First-principles data

With r2SCAN+U, we obtain for MgO8V3 (No. 14) a density of 3.40 g/cm³ and an energy above competing phases of 3 meV/atom. Measurements on MgO8V3 (orthorhombic) find a density of 3.42 g/cm³ (calculated from unit cell, X-ray).

Calculations on B2Be2Pt (No. 59) with r²SCAN yield a density of 8.78 g/cm³, a cohesive energy of 5.19 eV/atom and a states at Fermi level of 0.01 per eV per atom.

With r2SCAN+U+rVV10, we obtain for Bi2Fe2O5 (No. 46) a density of 7.75 g/cm³.

With r²SCAN, we obtain for MoO6Zn3 (No. 193) a density of 5.21 g/cm³, an energy above competing phases of 344 meV/atom and a cohesive energy of 4.21 eV/atom.

With r2SCAN+U, we obtain for TiGeMoO6 (P-421m) a density of 5.50 g/cm³, an energy above competing phases of 28 meV/atom and a states at Fermi level of 0.02 per eV per atom.

Calculations on Fe2O9P2 (No. 15) with r2SCAN+U yield a density of 2.66 g/cm³ and an energy above competing phases of 131 meV/atom.

Calculations on AlBiF4Se2 (No. 4) with r2SCAN+rVV10 yield a density of 5.62 g/cm³, an energy above competing phases of 135 meV/atom and a cohesive energy of 4.26 eV/atom.

Calculations on FMn2O5PrSr (No. 4) with r²SCAN yield a density of 6.03 g/cm³, an energy above competing phases of 64 meV/atom and a states at Fermi level of 0.10 per eV per atom.